Task: estimate the HSE result for LiLa2SbO6 (P21/c).
Answer: κL along a at 300 K (HSE06, BTE) 2.37 W m-1 K-1, BTE-calculated LTC along the b axis at 300 K using HSE06 1.78 W m-1 K-1, BTE-predicted c-direction phonon thermal conductivity κph at 300 K in HSE06 2.34 W m-1 K-1, phonon mean free path at which the normalized cumulative κL reaches 0.5 (BTE with HSE06, T = 300 K) 21.7 nm, directionally averaged lattice thermal conductivity κL of the isotopically pure crystal at 300 K from the HSE06 phonon BTE 2.22 W m-1 K-1 and 4-phonon scattering normalised by total scattering for heat-transporting modes at 300 K (phonon Boltzmann equation, HSE06 hybrid DFT) 10.2 %